Crystal	Case	Method	Remark	Dissociation energy D_0 [eV]
gas-phase dissociation SnH(NMe2)2⁻ → Sn(NMe2)2⁻ + H	-	ωB97M-V//ωB97X-D3(BJ)	not checked against measurements	2.78
the gas-phase dissociation Fe(dmbd)(CO)2⁺ → Fe(CO)2 + dmbd⁺	dmbd: 2,3-dimethylbutadiene	ωB97M-V//ωB97X-D3(BJ)	not checked against measurements; a ground state's spin is unsure	3.89
unimolecular decomposition of the isolated, weakly bound NHBr⁻ complex to NH⁻ and atomic Br	-	ωB97M-V//ωB97X-D3(BJ)	not checked against measurements	3.38
gas-phase dissociation SiMeF⁺ → SiF + CH3⁺	-	ωB97M-V//ωB97X-D3(BJ)	not checked against measurements	4.23
the gas-phase dissociation AlH2(AsH3)⁻ → AlH(AsH3) + H⁻	-	ωB97M-V//ωB97X-D3(BJ)	not checked against measurements	2.40
gas-phase dissociation TeMe(CF3)⁺ → TeMe + CF3⁺	-	ωB97M-V//ωB97X-D3(BJ)	not checked against measurements	2.56
gas-phase dissociation GaH(OMe)2⁺ (rearranged) → Ga(OMe)2⁺ + H	-	ωB97M-V//ωB97X-D3(BJ)	not checked against measurements	1.98
reaction CClBr3⁺(g, rearranged) → CClBr2(g) + Br⁺(g)	-	ωB97M-V//ωB97X-D3(BJ)	not checked against measurements; the ion is at best metastable	3.80